Computed values

CoTa₃S₆ (cobalt tantalum sulfide) (P6₃22) was studied in r²SCAN, where its Co-projected spin moment magnitude from a calculation with spin-orbit coupling equals 2.08 μ_B.
Within r²SCAN+U, 6H-A Ba₃NiSb₂O₉ is found to have an effective mass of electrons of 0.38 m0.
C₉H₅N (P1̄) was studied in r²SCAN + spin-orbit coupling, where its r2SCAN band gap with spin-orbit coupling equals 3.07 eV.
Within HSE06, intermetallic ScIrZn₄ (F4̄3m) is found to have a calculated minimum direct band gap of 0.99 eV, a calculated electronic band gap Eg with SOC included of 0.95 eV and a calculated minimum vertical band gap in the presence of SOC of 0.95 eV.
Within r²SCAN, NaPdIO₆ (P312) is found to have an electron density-of-states effective mass of 4.3 m0, a Nc at 300 K of 2.3e+20 cm^-3, a spacing of the two lowest CBs of 0.41 eV, an effective mass (holes) of 7.1 m0, a DOS effective mass m*_DOS (holes) of 11 m0 and an effective density of states in the valence band at 300 K of 9.2e+20 cm^-3.
Ba2AgTeO6 (Fm-3m) was studied in r²SCAN, where its enthalpy of formation equals -1.87 eV per atom.
Within r²SCAN+rVV10, CsMgGaBr₄ (cesium magnesium gallium bromide) (P2₁/m) is found to have an energy offset between the first and second valence bands of 0.02 eV.
ruthenium monoboride (P6₃/mmc) was studied in r²SCAN, where its ε2^inter(0.5 eV) equals 0.68, its ε2^inter(0.75 eV) equals 0.86, its ε2^inter(1 eV) equals 1.7, its ε2^inter(1.25 eV) equals 2.1, its ε2^inter(1.5 eV) equals 2.7 and its ε2^inter(2 eV) equals 10.
Within r²SCAN, HfPd14Al (P4/mmm) is found to have an unscreened Drude plasma energy of 4.25 eV, a lowest principal unscreened plasma frequency of 3.83 eV, a localized surface plasmon resonance quality factor −ε1/ε2 at 633 nm of 0.36, a fraction of incident sunlight absorbed by an opaque specimen of 34 %, a VLT (10 nm film) of 23 % and a spectral width of the hyperbolic regime of 0.00 eV.
Within r²SCAN, intermetallic SrCaSn (P2₁/m) is found to have a stiffness matrix element C44 of 24.4 GPa, a stiffness matrix element C55 of 21.4 GPa, a stiffness matrix element C66 of 28.2 GPa, a stiffness matrix element C15 of 1.1 GPa, a stiffness matrix element C25 of -1.4 GPa and a stiffness matrix element C35 of -0.1 GPa.
Within r²SCAN, LiHfSnS₄ (lithium hafnium tin sulfide) (Imma) is found to have a ħω_p of 2.51 eV, an rms electron group velocity at EF of 4.62 ×10⁵ m/s, a resistivity–mean free path product (ρλ) of 40.3 ×10⁻¹⁶ Ω m², a lowest Drude plasma frequency of 1.79 eV, a largest principal value of ωp of 3.22 eV and a ρ0λ along the best axis of 28.1 ×10⁻¹⁶ Ω m².
Experimentally, LiBr(H2O)2 (phase not stated) has a formation enthalpy of -229.94 kcal/mol, or -1.2464 eV/atom (298 K). Within r²SCAN+rVV10, LiBr·2H₂O (P2₁/c) is found to have an enthalpy of formation of -1.27 eV per atom.